Computed values

Within DFT-LDA, a neutral Si vacancy (V_Si) (site 3 of 5) in GeSi2 in P-4m2, tetragonal (supercell of 48 atoms, under silicon-rich conditions) (remark: doubtful: it includes the strain energy of another functional's geometry) is found to have an energy of formation of 3.22 eV.

Within PET-MAD-S 1.6 (machine-learned potential), a neutral Nb vacancy (V_Nb) (site 1 of 2) in alpha-NbO2 in I4_1/a, tetragonal (supercell of 48 atoms, under niobium-rich conditions) is found to have an energy of formation of 2.84 eV.

Within r²SCAN, a neutral Se vacancy (V_Se) (next to 4 Cd) in Cd4ZnS3Se2 in Cm, monoclinic (relative to the pure elements, supercell of 30 atoms) is found to have an energy of formation of 2.83 eV.

Within AM05, a neutral Si vacancy in Ti3FeAl3Si2 in P31m (27-atom cell, from the pure elements) (remark: doubtful: it includes the strain energy of another functional's geometry) is found to have an energy of formation of 2.39 eV.

Within GGA-PBEsol, neutral antisite Au on the Ni sublattice (Au_Ni) in NiAu2Zn in P4/mmm, tetragonal (relative to the pure elements, supercell of 32 atoms) is found to have an energy of formation of 0.04 eV.

Within HSE, a neutral Ni vacancy (V_Ni) in AgCuNiSn in R-3m, rhombohedral (relative to the pure elements, supercell of 32 atoms) (remark: doubtful: it includes the strain energy of another functional's geometry) is found to have an energy of formation of 0.08 eV.

Within GGA-PBEsol, a neutral O vacancy (V_O) (site 4 of 5) in Li2UMo2O10 in P-1, triclinic (relative to the pure elements, supercell of 30 atoms) (remark: doubtful: the cell isn't fully relaxed) is found to have an energy of formation of 4.91 eV.

Within HSE, a neutral Be interstitial in BeZnSe2 in P-4m2 (32-atom cell, from the pure elements) (remark: doubtful: it includes the strain energy of another functional's geometry) is found to have an energy of formation of 3.85 eV.

Within MACE-MPA-0 (machine-learned potential), a neutral Si vacancy (V_Si) (site 8 of 11) in Ge4Si11C in Pm, monoclinic (relative to the pure elements, supercell of 32 atoms) is found to have an energy of formation of 2.02 eV.

Neutral antisite Fe on the Ga sublattice (Fe_Ga) (next to 10 Fe and 2 Ga) in Fe5Ga3 in Cmmm, orthorhombic (supercell of 32 atoms, under iron-rich conditions) was studied in r²SCAN+rVV10 (remark: doubtful: it includes the strain energy of another functional's geometry), where its energy of formation equals 0.36 eV.

Within BEEF-vdW, neutral antisite Ta on the Rh sublattice (Ta_Rh) in TaRu2Rh in P4/mmm, tetragonal (relative to the pure elements, supercell of 32 atoms) (remark: doubtful: it includes the strain energy of another functional's geometry) is found to have an energy of formation of 1.16 eV.

A neutral O vacancy (V_O) (site 1 of 2) in Li2TaO3 in C2/m, monoclinic (relative to the pure elements, supercell of 36 atoms) was studied in GGA-PBEsol, where its energy of formation equals 6.14 eV.

Within vdW-DF3-opt2, a neutral Mg vacancy (12-fold site) in BaMg2 in P63/mmc (36-atom cell, Ba-rich) is found to have an energy of formation of 0.68 eV.

A neutral In vacancy in Y3AgIn3Ge2 in P31m (27-atom cell, from the pure elements) was studied in r²SCAN, where its energy of formation equals 0.81 eV.

Within BEEF-vdW, a neutral Sb vacancy in HfZrSbAs in P63mc (32-atom cell, from the pure elements) (remark: doubtful: it includes the strain energy of another functional's geometry) is found to have an energy of formation of 3.51 eV.

Neutral antisite Al on the Ga sublattice (Al_Ga) in PtGaAl4 in Fddd, orthorhombic (relative to the pure elements, supercell of 24 atoms) was studied in GGA-PBEsol, where its energy of formation equals 0.65 eV.